DFT results

r2SCAN+D3(BJ)-ATM+SOC gives LaRhSn3 [I4mm] a theoretical E_gap of 0.00 eV.
HISS predicts that a (001) film of Rh4Pd (about 14 Å thick ({110} on the underlying cubic axes), with Pt for the outermost Rh) has a theoretical E_gap of 0.00 eV.
GGA-PBEsol predicts that a BaYBi(100) slab [I4/mmm, No. 139] (7.3 Å film) has a theoretical E_gap of 0.00 eV.
HSE gives Ag₅F₄Br [I4/m, No. 87] a theoretical E_gap of 1.52 eV.